With r2SCAN on HSE06 geometries, we obtain for La replacing Hf complexed with a missing O atom (LaHf–VO) in HZO (HfZrO₄) (Pc, monoclinic) (polar orthorhombic phase, Hf and Zr in alternate (001) planes, charge -2, spin 1/2, on the O site with 2 Hf and 1 Zr at a mean 2.11 Å, about C1 symmetry, nucleus: O with 2 Hf at 2.12 to 2.23 Å and 2 Zr at 2.17 to 2.19 Å, 2.19 Å from the atom with the most spin) (remark: in a test radical the isotropic part was over 25% off the all-electron value) an isotropic ¹⁷O HFCC of -8.60 MHz and an axial component of the ¹⁷O hyperfine tensor, (A∥ − A_iso)/2 of -4.41 MHz.